Simulation summary

1. K2S (space group Fm-3m): r2SCAN+rVV10 mean phonon frequency (K) 116 cm-1, mean phonon frequency (S) 160 cm-1
2. Sr2CuRhO5 (space group Cmc21): r2SCAN mean phonon frequency 298 cm-1, Debye temperature of the mean phonon frequency 571 K, widest phonon gap 152 cm-1, zero point energy 55.4 meV/atom, isochoric specific heat at 298 K 0.438 J/(g K)
3. MgSb2O4 (space group P42/mbc): r2SCAN mean phonon frequency (Mg) 333 cm-1, mean phonon frequency (Sb) 166 cm-1, mean phonon frequency (O) 428 cm-1
4. MnPd3O8 (space group R-3m): r2SCAN mean phonon frequency (Mn) 325 cm-1, mean phonon frequency (Pd) 266 cm-1, mean phonon frequency (O) 494 cm-1
5. Dy(SeO3)Cl (space group Pnma): r2SCAN mean phonon frequency (Dy) 132 cm-1, mean phonon frequency (Se) 258 cm-1, mean phonon frequency (Cl) 144 cm-1, mean phonon frequency (O) 431 cm-1
6. Cs3Er2I9 (space group P63/mmc): r2SCAN+rVV10 mean phonon frequency (Cs) 37 cm-1, mean phonon frequency (Er) 101 cm-1, mean phonon frequency (I) 70 cm-1
7. L10 MnIr: r2SCAN mean phonon frequency (Mn) 227 cm-1, mean phonon frequency (Ir) 131 cm-1
8. CrPSe2S2 (space group C2/m): r2SCAN+rVV10 mean phonon frequency (Cr) 230 cm-1, mean phonon frequency (P) 383 cm-1, mean phonon frequency (Se) 157 cm-1, mean phonon frequency (S) 249 cm-1